Relaxed structures from a DFT study of these cases:
- an N vacancy with added H near the interface of SiO2 on the polar faces of GaN
- an N vacancy near the interface of SiO2 on the polar faces of GaN

They can include metastable forms and reference structures, such as a clean host or a free molecule. Learned potentials proposed many of the starting structures, and made any amorphous part.

A periodic cell (Ga79H7N74O73Si33), relaxed in HSE06:
266
Lattice="11.4786 0 0 -0.4415 11.4701 0 0.483 -0.349 25.1699" pbc="T T T"
H 4.273 2.761 0.002
N 8.489 7.25 0.491
N 2.332 8.865 0.455
N 4.612 11.135 0.641
N 9.421 4.194 0.676
N 3.264 5.747 0.748
N 0.149 6.5 0.72
N 5.431 8.02 0.723
N 6.285 4.903 0.754
N 10.736 9.595 0.824
N 1.915 0.481 0.867
N 10.329 1.212 0.911
N 7.2 1.963 0.944
N 1.045 3.481 0.855
N 7.733 10.381 0.861
N 4.161 2.745 1.014
Ga 8.063 5.464 1.223
Ga 10.286 7.763 1.241
Ga 4.097 9.364 1.243
Ga 1.911 7.077 1.274
Ga 7.217 8.571 1.333
Ga 1.055 10.107 1.323
Ga 6.774 0.145 1.413
Ga 3.743 0.908 1.378
Ga 8.993 2.457 1.436
Ga 11.154 4.755 1.352
Ga 5.043 6.206 1.42
Ga 0.58 1.721 1.506
Ga 2.793 4.007 1.453
Ga 9.473 10.911 1.497
Ga 5.914 3.251 1.608
N 8.163 5.544 3.169
N 10.291 7.81 3.226
N 4.11 9.324 3.246
N 11.187 4.736 3.306
N 1.927 7.057 3.254
N 7.197 8.56 3.284
N 1.042 10.086 3.285
N 6.758 0.153 3.374
N 3.695 0.908 3.355
N 0.59 1.689 3.426
N 8.957 2.453 3.39
N 2.785 3.986 3.386
N 5.043 6.239 3.373
N 9.425 10.861 3.421
N 5.898 3.278 3.533
Ga 9.414 4.258 3.929
Ga 0.138 6.537 3.889
Ga 8.547 7.299 3.901
Ga 5.43 8.042 3.937
Ga 2.359 8.826 3.937
Ga 10.758 9.562 3.945
Ga 1.919 0.391 3.969
Ga 10.29 1.186 4.024
Ga 7.193 1.94 4.031
Ga 4.102 2.701 4.021
Ga 1.016 3.484 4.001
Ga 3.244 5.777 3.951
Ga 7.641 10.335 3.974
Ga 4.552 11.089 3.974
Ga 6.501 5.086 4.128
N 1.856 0.365 5.921
N 0.979 3.458 5.931
N 9.39 4.238 5.878
N 3.155 5.764 5.894
N 0.103 6.528 5.863
N 8.524 7.328 5.86
N 5.409 7.996 5.923
N 2.338 8.828 5.902
N 10.736 9.565 5.898
N 7.61 10.328 5.93
N 4.531 11.073 5.941
N 10.254 1.165 5.97
N 7.127 1.952 5.974
N 3.996 2.63 5.964
Ga 7.951 5.504 6.329
Ga 8.918 2.474 6.53
H 5.377 4.703 6.549
Ga 11.132 4.738 6.518
Ga 1.854 7.048 6.503
Ga 10.257 7.797 6.525
Ga 9.396 10.817 6.54
Ga 6.738 0.124 6.58
Ga 3.598 0.842 6.568
Ga 0.566 1.67 6.562
Ga 2.719 3.983 6.567
Ga 7.181 8.534 6.561
Ga 4.096 9.298 6.587
Ga 0.991 10.073 6.578
Ga 5.72 3.078 6.665
Ga 4.827 6.298 6.666
N 7.947 5.485 8.416
N 1.896 7.035 8.433
N 6.737 0.12 8.533
N 3.606 0.878 8.52
N 0.579 1.655 8.519
N 8.889 2.439 8.454
N 2.685 3.999 8.509
N 11.104 4.708 8.461
N 10.227 7.783 8.48
N 7.164 8.546 8.524
N 9.408 10.798 8.491
N 5.803 3.17 8.575
N 4.936 6.28 8.591
N 4.098 9.304 8.559
N 0.984 10.074 8.555
Ga 10.239 1.163 9.003
Ga 0.122 6.51 8.988
Ga 3.989 2.702 9.099
Ga 9.308 4.23 9.061
Ga 8.463 7.239 9.135
Ga 2.302 8.782 9.147
Ga 4.517 11.12 9.136
Ga 1.868 0.376 9.234
Ga 7.153 1.916 9.154
Ga 0.93 3.448 9.18
Ga 6.229 4.965 9.22
Ga 3.159 5.757 9.21
Ga 5.438 8.031 9.228
Ga 10.713 9.525 9.201
Ga 7.651 10.321 9.161
N 10.199 1.171 10.878
N 0.19 6.51 10.851
N 3.937 2.744 10.975
N 9.305 4.204 11.012
N 7.097 1.938 11.093
N 3.181 5.749 11.128
N 8.466 7.246 11.132
N 2.34 8.786 11.094
N 7.711 10.353 11.107
N 4.502 11.138 11.117
N 0.851 3.416 11.199
N 6.179 4.941 11.238
N 5.452 8.045 11.238
N 10.756 9.471 11.244
N 1.894 0.391 11.284
Ga 4.092 9.329 11.483
Ga 8.896 2.414 11.642
Ga 11.052 4.831 11.566
Ga 10.303 7.578 11.635
Ga 6.772 0.142 11.699
Ga 3.711 1.029 11.749
Ga 0.397 1.559 11.697
Ga 5.685 3.104 11.719
Ga 9.508 10.897 11.662
Ga 2.66 3.982 11.808
Ga 7.982 5.435 11.751
Ga 1.846 6.991 11.791
Ga 7.247 8.604 11.872
Ga 1.061 10.02 11.921
Ga 4.882 6.252 11.957
O 10.582 6.025 13.023
O 10.949 0.335 13.161
O 4.859 2.043 13.212
H 2.645 3.897 13.336
H 1.608 6.945 13.302
O 6.63 -0.17 13.439
O 8.95 2.009 13.409
O 8.159 5.279 13.54
O 7.401 8.943 13.662
O 1.481 9.778 13.661
O 4.777 6.362 13.782
Si 9.819 0.938 14.231
Si 9.576 5.564 14.224
Si 7.071 10.357 14.389
O 8.494 11.129 14.713
Si 4.943 2.415 14.814
O 6.043 3.623 14.883
O 3.146 8.059 14.903
Si 2.384 9.483 14.946
O 10.132 4.25 14.956
O 3.555 10.615 14.971
Si 3.918 6.656 15.117
O 9.596 6.816 15.249
O 3.496 2.903 15.34
O 2.806 5.472 15.317
O 10.576 1.681 15.447
O 5.415 1.187 15.738
O 0.969 3.497 15.684
O 6.114 10.241 15.705
Si 10.881 3.203 15.925
Si 2.479 4.014 15.932
O 7.357 5.83 16.024
Si 4.744 11.067 15.978
Si 6.766 4.304 16.165
O 1.531 9.554 16.301
Si 8.509 6.931 16.427
O 4.775 6.767 16.53
O 7.896 3.292 16.703
O 8.192 8.509 16.658
O 10.504 9.852 16.852
O 5.619 4.434 17.303
O 10.34 3.341 17.461
O 2.611 4.109 17.515
Si 0.495 9.576 17.509
Si 9.027 9.637 17.486
O 4.252 10.793 17.492
O 8.121 10.963 17.677
Si 5.266 5.925 17.849
O 9.109 6.449 17.847
Si 8.814 3.197 18.042
O 0.534 8.152 18.3
O 0.91 10.78 18.528
O 6.6 6.421 18.676
O 8.569 1.812 18.815
Si 2.749 4.852 18.922
O 4.061 5.808 18.912
Si 4.893 -0.195 19.023
Si 8.02 0.307 18.985
Si 8.134 5.961 19.049
O 9.386 9.194 19.006
O 6.435 0.25 19.149
O 8.355 4.354 19.088
O 1.462 5.784 19.216
O 4.014 1.143 19.286
Si 0.998 7.287 19.593
O 2.921 3.637 19.952
O 4.039 10.032 20.005
Si 1.21 -0.155 20.057
O 2.279 8.03 20.234
O 1.669 1.38 20.282
Si 3.146 2.083 20.29
O 8.169 11.083 20.33
O 8.607 6.623 20.434
Si 9.445 10.104 20.352
O 10.711 11.094 20.481
O 11.236 7.134 20.644
Si 2.883 9.356 20.935
O 1.692 10.441 21.044
Si 9.771 7.366 21.281
O 9.486 8.95 21.463
O 3.974 2.184 21.671
O 5.354 0.047 22.375
O 3.268 8.912 22.453
Si 4.844 1.492 22.823
O 9.65 6.774 22.806
O 4.964 4.508 23.513
O 11.079 4.633 23.523
O 1.166 7.658 23.528
O 5.726 8.979 23.471
O 6.056 2.257 23.585
O 9.838 2.251 23.584
O 8.388 4.412 23.637
O 2.368 5.042 23.598
O 6.993 6.591 23.673
O 7.798 -0.213 23.842
O 1.15 1.179 23.75
O 4.29 6.928 23.837
Si 2.341 8.702 23.788
O 8.32 8.676 23.821
Ga 5.617 10.722 23.818
O 9.921 10.671 23.845
Ga 0.804 5.908 23.932
Si 8.542 7.096 23.934
O 1.723 10.212 23.885
O 3.721 1.077 23.983
Si 9.828 3.783 24.026
Ga 6.633 4.011 23.983
Ga 10.881 0.908 24.105
Si 3.816 5.393 24.12
Si 5.752 7.569 24.125
Si 2.351 0.29 24.28
Si 8.455 10.198 24.263
H 1.548 3.072 25.004
H 11.162 9.375 24.981
H 7.616 1.594 25.091

A periodic cell (Ga79H7N74O73Si33, charge -1, net moment 1 μB), relaxed in HSE06:
266
Lattice="11.4786 0 0 -0.4415 11.4701 0 0.483 -0.349 25.1699" pbc="T T T"
N 8.495 7.249 0.492
N 2.335 8.867 0.453
N 4.618 11.137 0.634
N 9.428 4.194 0.673
N 3.269 5.748 0.746
N 0.154 6.5 0.724
N 5.436 8.024 0.719
N 6.291 4.903 0.75
N 10.741 9.595 0.827
N 1.923 0.483 0.867
N 10.34 1.212 0.911
N 7.21 1.96 0.934
N 1.054 3.484 0.86
N 7.742 10.381 0.854
N 4.166 2.747 1.008
Ga 8.068 5.461 1.237
Ga 4.101 9.367 1.249
Ga 1.918 7.077 1.285
Ga 10.29 7.763 1.254
Ga 7.223 8.571 1.34
Ga 1.06 10.109 1.334
Ga 6.781 0.143 1.417
Ga 3.752 0.912 1.388
Ga 9 2.457 1.441
Ga 11.16 4.754 1.364
Ga 5.05 6.207 1.429
Ga 0.59 1.725 1.515
Ga 2.803 4.01 1.466
Ga 9.479 10.912 1.503
Ga 5.923 3.247 1.608
N 8.168 5.536 3.172
N 10.293 7.808 3.232
N 4.109 9.331 3.238
N 11.195 4.736 3.312
N 1.93 7.062 3.257
N 7.205 8.557 3.28
N 1.045 10.091 3.289
N 6.765 0.141 3.365
N 3.703 0.915 3.356
N 0.601 1.694 3.43
N 8.97 2.449 3.386
N 2.799 3.992 3.392
N 5.048 6.245 3.37
N 9.432 10.862 3.422
N 5.912 3.265 3.519
Ga 9.417 4.255 3.942
Ga 0.143 6.538 3.901
Ga 8.544 7.286 3.915
Ga 5.433 8.051 3.947
Ga 2.364 8.83 3.944
Ga 1.931 0.397 3.979
Ga 10.301 1.187 4.032
Ga 7.206 1.927 4.039
Ga 4.123 2.709 4.041
Ga 1.032 3.49 4.013
Ga 3.255 5.786 3.971
Ga 10.761 9.561 3.953
Ga 7.648 10.328 3.983
Ga 4.559 11.093 3.982
Ga 6.502 5.074 4.173
N 1.877 0.378 5.928
N 1.009 3.466 5.941
N 9.412 4.226 5.883
N 3.163 5.793 5.902
N 0.107 6.533 5.87
N 8.519 7.3 5.867
N 5.393 8.09 5.912
N 2.333 8.841 5.905
N 10.742 9.562 5.903
N 7.632 10.302 5.933
N 4.531 11.098 5.943
N 10.282 1.16 5.975
N 7.181 1.857 5.965
N 4.049 2.661 5.978
Ga 7.897 5.449 6.328
Ga 8.928 2.461 6.523
Ga 11.144 4.737 6.518
Ga 1.865 7.055 6.508
Ga 10.248 7.788 6.524
Ga 9.404 10.816 6.541
Ga 6.753 0.092 6.581
Ga 3.626 0.885 6.569
Ga 0.586 1.68 6.563
Ga 5.852 3.147 6.618
Ga 2.764 4.007 6.567
H 5.46 4.774 6.582
Ga 4.908 6.324 6.628
Ga 7.178 8.516 6.556
Ga 4.087 9.331 6.59
Ga 0.995 10.085 6.578
N 7.941 5.481 8.418
N 1.888 7.045 8.44
N 6.741 0.112 8.541
N 3.607 0.887 8.525
N 0.582 1.662 8.524
N 8.894 2.436 8.455
N 2.692 4.011 8.514
N 11.104 4.711 8.465
N 10.222 7.785 8.484
N 7.162 8.546 8.529
N 9.409 10.801 8.495
N 5.809 3.162 8.582
N 4.921 6.307 8.613
N 4.092 9.319 8.569
N 0.983 10.081 8.557
Ga 10.243 1.167 9
Ga 0.12 6.514 8.985
Ga 7.151 1.917 9.147
Ga 4.005 2.712 9.084
Ga 9.302 4.229 9.051
Ga 8.454 7.234 9.126
Ga 2.301 8.789 9.147
Ga 4.518 11.13 9.135
Ga 1.873 0.383 9.226
Ga 0.941 3.458 9.171
Ga 6.21 4.97 9.197
Ga 3.164 5.773 9.207
Ga 5.431 8.038 9.229
Ga 10.713 9.528 9.194
Ga 7.652 10.318 9.161
N 10.201 1.173 10.881
N 0.186 6.514 10.852
N 3.935 2.75 10.971
N 9.303 4.205 11.011
N 7.102 1.937 11.096
N 3.173 5.754 11.137
N 8.464 7.247 11.136
N 2.338 8.792 11.098
N 7.713 10.355 11.113
N 4.501 11.144 11.123
N 0.852 3.422 11.197
N 6.175 4.946 11.24
N 10.757 9.474 11.243
N 1.893 0.394 11.285
N 5.451 8.055 11.253
Ga 4.09 9.335 11.48
Ga 8.897 2.416 11.639
Ga 11.05 4.831 11.557
Ga 10.299 7.584 11.62
Ga 6.771 0.145 11.698
Ga 3.708 1.035 11.736
Ga 0.402 1.568 11.679
Ga 5.687 3.11 11.699
Ga 7.977 5.434 11.745
Ga 9.509 10.899 11.658
Ga 2.661 3.986 11.805
Ga 1.842 6.995 11.791
Ga 4.88 6.257 11.949
Ga 7.246 8.607 11.874
Ga 1.059 10.024 11.918
O 10.592 6.012 13.028
O 10.941 0.324 13.167
O 4.859 2.048 13.213
H 2.635 3.89 13.335
H 1.598 6.964 13.303
O 6.633 -0.162 13.444
O 8.958 2.017 13.413
O 8.16 5.278 13.541
O 7.406 8.95 13.669
O 1.475 9.783 13.666
O 4.775 6.359 13.785
Si 9.819 0.938 14.229
Si 9.578 5.561 14.219
Si 7.072 10.364 14.389
O 8.488 11.139 14.732
Si 4.943 2.417 14.809
O 6.045 3.625 14.889
O 3.15 8.065 14.909
Si 2.382 9.486 14.943
O 10.123 4.255 14.977
O 3.55 10.621 14.974
Si 3.918 6.659 15.114
O 9.594 6.817 15.245
O 3.5 2.909 15.348
O 2.801 5.48 15.327
O 10.579 1.68 15.45
O 5.411 1.192 15.742
O 0.967 3.499 15.689
O 6.112 10.244 15.707
Si 10.88 3.201 15.928
Si 2.478 4.018 15.931
O 7.354 5.834 16.029
Si 4.743 11.072 15.976
Si 6.767 4.306 16.166
O 1.534 9.551 16.303
Si 8.511 6.933 16.422
O 4.775 6.769 16.531
O 7.897 3.296 16.709
O 8.193 8.511 16.66
O 10.506 9.853 16.855
O 5.622 4.435 17.309
O 10.342 3.332 17.469
O 2.607 4.111 17.517
Si 0.498 9.575 17.509
Si 9.028 9.639 17.485
O 4.251 10.793 17.491
O 8.125 10.967 17.679
Si 5.269 5.928 17.848
O 9.111 6.45 17.844
Si 8.815 3.198 18.046
O 0.535 8.152 18.302
O 0.915 10.78 18.527
O 6.602 6.424 18.678
O 8.56 1.816 18.822
Si 2.753 4.853 18.922
O 4.064 5.811 18.912
Si 4.893 -0.198 19.023
Si 8.021 0.307 18.988
Si 8.137 5.966 19.048
O 9.385 9.196 19.006
O 8.36 4.359 19.091
O 6.436 0.242 19.15
O 1.465 5.785 19.22
O 4.017 1.143 19.283
Si 1 7.287 19.597
O 2.93 3.638 19.951
O 4.038 10.031 20.004
Si 1.213 -0.153 20.056
O 2.279 8.033 20.235
O 1.673 1.383 20.275
Si 3.152 2.082 20.29
O 8.172 11.084 20.332
O 8.61 6.629 20.431
Si 9.449 10.105 20.352
O 10.713 11.099 20.473
O 11.236 7.131 20.643
Si 2.885 9.357 20.942
O 1.693 10.443 21.043
Si 9.774 7.365 21.286
O 9.496 8.952 21.461
O 3.98 2.179 21.667
O 5.359 0.043 22.375
O 3.27 8.911 22.455
Si 4.853 1.489 22.823
O 9.65 6.772 22.805
O 4.968 4.508 23.511
O 11.083 4.641 23.517
O 1.17 7.658 23.525
O 5.734 8.976 23.459
O 6.066 2.259 23.571
O 9.857 2.255 23.574
O 8.393 4.404 23.626
O 2.375 5.047 23.592
O 1.159 1.177 23.743
O 6.999 6.593 23.671
O 7.805 -0.219 23.826
O 4.297 6.928 23.832
Si 2.344 8.702 23.797
O 8.333 8.677 23.813
Ga 5.622 10.719 23.824
O 9.927 10.677 23.835
Ga 0.812 5.908 23.944
Si 8.547 7.097 23.941
O 1.73 10.215 23.88
O 3.726 1.079 23.977
Si 9.835 3.785 24.027
Ga 6.638 4.013 23.99
Ga 10.891 0.911 24.114
Si 3.822 5.394 24.124
Si 5.758 7.571 24.126
Si 2.357 0.292 24.284
Si 8.464 10.2 24.261
H 1.559 3.077 25.01
H 11.169 9.373 24.984
H 7.631 1.589 25.082
H 4.751 2.416 25.166
